Compound, Symmetry, Method, Result
Ca₃Bi₂O, "Cmcm, #63", r²SCAN+rVV10, real part of the relative permittivity at 633 nm 2.2; imaginary part of the dielectric function at 633 nm 0.93
Y₁₂Ni₆Ga, "Im3̄, #204", DFT-r2SCAN, mean Ni spin moment together with the spin it induces in its surroundings 0.29 μ_B